formula  case  theory  average distance between the defect C atom and 2 neighboring Al atoms [angstrom]
sapphire (Al2O3)  carbon on the oxygen site, q = 0, point group C2  HSE06 at r2SCAN's lattice  1.932